F diffusion along the coincidence-site-lattice interface between Rh(111) and β-Si3N4(0001), domain-matched at 25:3 surface unit cells, 30° twist, Si3N4 carrying strains of 2% and 2% | GGA-PBEsol (remark: the same calculation in r2SCAN missed its lab check; an idealized interface; metastable, as the host can rebuild around the defect) | interstitial fluorine energy relative to the most stable fluorine state there: 0.00 eV